Formula & Symmetry & System & Theory & Remark & a_iso(⁹¹Zr) [MHz] \\
\hline
ordered Hf0.5Zr0.5O2 & #7 & defect pair of a Ta-for-Hf substitution and an Y-for-Hf substitution, polar orthorhombic phase, Hf and Zr in alternate (001) planes, charge +1, spin 1/2, about C1 symmetry, nucleus: Zr with 7 O at 2.04 to 2.26 Å, 3.13 Å from the atom with the most spin & PBEsol on HSE06 geometries & a lower, rearranged state exists; the isotropic part is numerically unsure by about 3 MHz; the isotropic part lacks core polarization & 4.08 \\
monoclinic zirconia & #14 & defect pair of a Ti-for-Zr substitution and F at an interstitial site, charge -2, spin 1/2, about C1 symmetry, nucleus: Zr with 7 O at 2.03 to 2.33 Å, 3.74 Å from the atom with the most spin & PBEsol on HSE06 geometries & hardly checked against measurements for such a metal; the isotropic part is numerically unsure by about 3 MHz; the isotropic part lacks core polarization & -6.00 \\